## Li6Pt2Cu intermetallic (space group R-3m, #166)
r²SCAN results
shortest Li–Li bond length: 2.43 Å
NN Pt–Cu separation: 2.52 Å

## Sc4Bi3As (scandium bismuth arsenide) (space group Cmmm, #65)
r2SCAN+rVV10 results
NN Sc–As separation: 2.81 Å
NN Sc–Bi separation: 2.93 Å

## BaSrSb2 (space group P-62m)
r2SCAN+rVV10 results
shortest Sb–Sb bond length: 2.88 Å
NN Sr–Sb separation: 3.41 Å
NN Ba–Sb separation: 3.50 Å

## K2CeErSe4 (space group P2/m)
r2SCAN+rVV10 results
NN Er–Se separation: 2.86 Å
NN Ce–Se separation: 2.96 Å
NN K–Se separation: 3.24 Å

## C16H28N6O18P4Zn2 (space group P-1, #2)
r2SCAN+rVV10 results
NN H–O separation: 0.98 Å
NN N–H separation: 1.04 Å
NN H–C separation: 1.08 Å
NN C–O separation: 1.25 Å
NN N–C separation: 1.33 Å
NN P–O separation: 1.50 Å

## CaHF (space group F-43m, #216)
r²SCAN results
NN Ca–F separation: 2.35 Å
NN Ca–H separation: 2.35 Å

## Sr3Cu2Zn4 intermetallic (space group P-6m2, #187)
r²SCAN results
shortest Cu–Cu bond length: 2.52 Å
NN Cu–Zn separation: 2.52 Å
shortest Zn–Zn bond length: 2.52 Å
NN Sr–Cu separation: 3.24 Å
NN Sr–Zn separation: 3.32 Å

## La2Rh4AuAs3 (lanthanum rhodium gold arsenide) (space group P-4m2, #115)
r²SCAN results
NN Rh–As separation: 2.36 Å
NN Rh–Au separation: 2.63 Å
NN La–Rh separation: 3.15 Å

## CsCrUO6 (cesium chromium uranium oxide) (space group P21/c, #14)
r2SCAN+U results
NN Cr–O separation: 1.58 Å
NN U–O separation: 1.81 Å
NN Cs–O separation: 3.03 Å

## VW5Cr4 (space group P4/mmm)
r²SCAN results
NN W–Cr separation: 2.61 Å
NN V–W separation: 2.64 Å

## YPt4Ga2 intermetallic (space group P42/mnm, #136)
r²SCAN results
NN Pt–Ga separation: 2.48 Å
NN Y–Ga separation: 3.04 Å

## Ba8MgAu2 intermetallic (space group C2/m, #12)
r²SCAN results
NN Ba–Au separation: 3.37 Å
NN Ba–Mg separation: 3.84 Å

## RbNp(AsO4)2 (space group R-3)
r2SCAN+U results
NN As–O separation: 1.63 Å
NN Np–O separation: 2.14 Å
NN Rb–O separation: 3.13 Å

## CrNbTe5 (chromium niobium telluride) (space group P21/m, #11)
r2SCAN+rVV10 results
NN Cr–Te separation: 2.71 Å
shortest Te–Te bond length: 2.76 Å
NN Nb–Te separation: 2.86 Å

## NiV11O18 (nickel vanadium oxide) (space group P1, #1)
r2SCAN+U results
NN V–O separation: 1.93 Å
NN Ni–O separation: 2.01 Å

## Ba3Zn2Ga intermetallic (space group C2/c, #15)
r²SCAN results
NN Zn–Ga separation: 2.48 Å
shortest Zn–Zn bond length: 2.48 Å
NN Ba–Zn separation: 3.39 Å